{"formula": "HfNb2TiO8", "sg": "Pmm2, #25", "case": "Ti_{Nb}^{0} (site 1 of 2), 24-site supercell, all Δμ = 0 relative to the elemental phases", "xc": "r²SCAN", "E_f [eV]": -2.0}
{"formula": "ZrMo2ReS8", "sg": "Pmm2, #25", "case": "In_{Mo} (site 2 of 2), 1/4 substitution", "xc": "vdW-DF-cx", "density of states within about 0.4 eV of the Fermi energy [states/eV per atom]": 0.444}